DFT results

V_C near the SiO2/4H-SiC(1-100) interface, 3.7 Å into the 4H-SiC from interface 1, at a site bonded to 4 Si | hybrid DFT (HSE06) (remark: one site in one model; this method missed its lab check) | vertical transition level for charge +2 to +1 above the VBM of 4H-SiC 1.82 eV | relaxation energy after the vertical transition from charge +2 to +1 0.49 eV | vertical transition level for charge +1 to +2 above the VBM of 4H-SiC 0.81 eV | relaxation energy after the vertical transition from charge +1 to +2 0.52 eV | ΔQ = (Σ mi ΔR_i²)^½ between charge states +2 and +1 1.6 amu^½ Å